1. H_i in the interfacial region of GeO2 on Ge(001), z = 2.4 Å into a-GeO2 (z = 0 at interface 1), nearest bonded atoms 1 O at q = +1 and 1 O at q = -1: r2SCAN (remark: one site in one model; one charge is only metastable; the H stays a proton, with its electrons on the stack's own atoms; the same calculation in HSE06 missed its lab check) defect level (0/-1) above EV of germanium -0.16 eV
2. a Ge dangling bond (backed by two Ge and one O) with B in place of the Ge near the interface of Al2O3 on Ge(001), 0.8 Å into the Ge from interface 1, the upper (001) face of Ge against Al2O3: HISS (remark: one site in one model; the defect moves or rebonds away from this site; the same calculation in HSE06 missed its lab check) defect level (0/-1) above EV of germanium 0.59 eV, defect level (-1/-2) above EV of germanium 0.87 eV
3. near-interface Ge dangling bond (back bonds: 2 Ge, 1 O) in HfO2 on Ge(001), 0.3 Å from the bottom HfO2/Ge(001) interface (interface 2), on the Ge side: HISS (remark: one site in one model; the same calculation in HSE06 failed its lab check on Si and SiC) defect level (0/-1) above EV of germanium 0.28 eV